formula, case, method, remark, result
"hydroxylated anatase TiO2(001), with 4.7 terminal OH per nm²", "surface Ti atom (bonded to 6 O; 1.5 Å below the adsorbate-free surface's top heavy atom) beside the adsorbed product of the step O-H* + Ti(OMe)4 → O-Ti(OMe)3* + MeOH, coverage 0.78 per nm²", r²SCAN on r²SCAN+rVV10 geometries, "the real surface's full reconstruction is left out; the product may have lower forms; less sure, as electrons probably drifted into a level that the hole pulls down", Bader charge of Ti with the core hole (hole charge included) 2.12 e
pristine C54 TiSi2(001), "surface Ti atom (bonded to H and 8 Si, and to C and Zn of the adsorbate; 0.1 Å above the adsorbate-free surface's top heavy atom; one of 2 alike) beside intact adsorbed ZnMe2, coverage 0.64 per nm²", r²SCAN on r²SCAN+rVV10 geometries, "the thin slab distorts; the surface is metastable, as it has a lower form", ground-state QTAIM charge of Ti 1.32 e; Bader charge of Ti with the core hole (hole charge included) 0.92 e
Ti interstitial in a-Ni55W45, "relaxed from the largest voids, mean over sites", r2SCAN, a learned potential made the glass, electrons lost by Ti at the lowest-barrier hop's transition state (Bader analysis) 1.25 e; QTAIM atomic volume of Ti at the saddle point of the hop with the smallest migration barrier 9.4 Å³; Ti magmom at the transition state of the easiest hop 0 μB; distance from Ti to its nearest atom at the easiest hop's saddle 2.23 Å
NH-terminated TiN(111) (1 ML of NH on the sites of the next N layer), "surface Ti atom (bonded to 3 N, and to 2 O of the adsorbate; 0.9 Å above the adsorbate-free surface's top heavy atom) beside intact adsorbed RuO4, coverage 1.08 per nm²", r²SCAN on r²SCAN+rVV10 geometries, an idealized termination; a bond of the surface opens, ground-state QTAIM charge of Ti 2.14 e; Bader charge of Ti with the core hole (hole charge included) 1.82 e
Ti interstitial in a-Al3O3N, "charge +3, mean over cells", r2SCAN, a learned potential made the glass, Bader charge on the titanium (Ti) atom at the migration transition state 1.88 e; transition-state total magnetic moment for migration 1 μB; Ti nearest-neighbor distance at the top of the migration barrier 1.92 Å; transition-state strain energy of the glass matrix for migration 6.50 eV